DFT results

compound & case & theory & remark & formation energy relative to the H-passivated site (q = +1) [eV] & formation energy relative to the H-passivated site (q = 0) [eV] & formation energy relative to the H-passivated site (q = -1) [eV] \\
\hline
•SiO_3 dangling-bond defect in the near-interface region of a nitrided SiO$_{2}$/Si(001) stack & a-SiO$_{2}$, 5.9 Å from interface 1, E$_{F}$ at Si VBM, chemical potential from the H$_{2}$ molecule & hybrid DFT (HSE06) & one site in one model; not checked against measurements & 1.66 & 1.84 & 3.69 \\